MACE-MPA-0 (machine-learned potential) run on Ga4N2PAs (Cm), (010) surface, 7.1 Å film finished: surface energy = 0.31 J/m²
r2SCAN+SOC run on PtIn2 (Fm-3m), (311) surface, 9.6 Å film finished: work function = 4.45 eV
r²SCAN run on Co3Ni2O8 (C2/m) finished: lattice constant a = 9.060 Å, lattice constant b = 5.561 Å, lattice constant c = 4.785 Å, density = 5.851 g/cm³, mean distance to the nearest neighbour = 1.857 Å, β of the conventional cell = 96.29 °
r²SCAN run on NbIr8(110) (I4/mmm), 5.8 Å thin film finished: density of states within about 0.2 eV of the Fermi level = 1.147 states/eV per atom